monoclinic (P21/c) Hf0.5Zr0.5O2 with Y on 6.25% of the cation sites and P on 6.25% of the cation sites, stress-free, one quasi-random Hf14Zr14Y2P2O64 cell / r²SCAN+rVV10 / effective number of nearest neighbors of Y 6.0 / average bond length of Y 2.235 Å / effective number of nearest neighbors of Hf 6.4 / average bond length of Hf 2.114 Å / effective number of nearest neighbors of Zr 6.5 / average bond length of Zr 2.135 Å
tetragonal (P42/nmc) HfO₂:Y with Y at a cation-site fraction of 12.5% and compensating V_O at an O-site fraction of 3.12%, coherent with the (001) plane of the polar phase at +2% biaxial strain, in its own most stable orientation, one SQS supercell (Hf₂₈Y₄O₆₂) / r²SCAN+rVV10 (remark: the tetragonal cell is distorted, and is tetragonal only on average) / effective number of nearest neighbors of Y 6.7 / average bond length of Y 2.307 Å / effective number of nearest neighbors of Hf 6.4 / average bond length of Hf 2.132 Å / effective number of nearest neighbors of O 3.3 / average bond length of O 2.149 Å